First-principles data

When a Ga atom (bonded to 4 O; 3.25 Å from the defect) at interstitial H (charge +1; as a hydroxyl; nearest metals Zn at 2.4 Å, Zn at 2.5 Å, Zn at 2.6 Å, In at 2.7 Å and Zn at 2.9 Å) in InGaZnO4 in the amorphous state is calculated with DFT (r2SCAN) (remark: such values missed their lab check; a learned potential made the glass; includes a lasting rearrangement of the glass), the ⁷¹Ga quadrupolar coupling constant C_Q is 16.3 MHz and the asymmetry parameter η of the electric field gradient tensor is 0.86.